| formula | case | theory | remark | harmonic frequency [cm^-1] |
|---|---|---|---|---|
| amorphous SiO2 with 4.1 OH/nm² | band of the bend of OH bonded to Si (the higher in wavenumber of 2 such; one mode per cell) at the reacting site before the step O-H* + SiMe3Cl → O-SiMe3* + HCl, 1.5 nm² cell | DFT-PBEsol | such values missed their lab check in r2SCAN+rVV10; one small patch, and a learned potential made the glass | 1120 |